Computed values

- monoclinic LiGaSTe (Pm): DFT (PBE) (remark: doubtful: the cell's symmetry or starting geometry may have kept it from a lower structure) mean distance d_avg of the 4 nearest atoms from the Li site 2.530 Å
- orthorhombic GeSi2 (Imm2), (001)-plane biaxial strain: +1.6%: PW91 wavenumber of the lowest-lying optical phonon at the Brillouin zone centre (negative if imaginary) 103.8 cm^-1
- rhombohedral W4SeS7 (R3m), (0001)-plane biaxial strain: +0.5%: PBE+D3(BJ) volume 17.8 Å³/atom
- tetragonal Sr2LaNbO6 (P4/mmm): LAK volume 16.6 Å³/atom
- BaLuMn2O5 (P4/nmm): DFT (r2SCAN) net magnetic moment μ 0.00 μB per atom
- monoclinic Zr4AgCu (C2/m): PET-OMAD-S (machine-learned potential) (remark: without LO-TO splitting) highest-frequency Γ mode without LO–TO splitting 214 cm^-1
- trigonal InGaAlN3 (P3m1): PET-OMat-S (machine-learned potential) G_Hill 86.96 GPa, VRH Young's modulus 219.2 GPa, C11 283.3 GPa, C12 87.59 GPa, C13 72.92 GPa, C33 341.4 GPa
- trigonal RuNi3Cu2Al4 (P3m1): DFT (PBEsol) heat of formation -0.29 eV atom⁻¹